Computed values

Ga2TeS, cadmium replacing gallium (CdGa) (next to 1 Ga, 1 S and 2 Te) in a sheet, 1 in 16
functional: HSE06
theoretical maximum bandgap in the neighbourhood of the Fermi energy: 1.828 eV
theoretical E_gap (HOMO-LUMO): 0.000 eV

Ag2Te2Se (C2/m), (100) surface, 10.4 Å film
functional: HSE06
density of states N(E) averaged over approximately E_F ± 0.2 eV: 0.304 states/eV per atom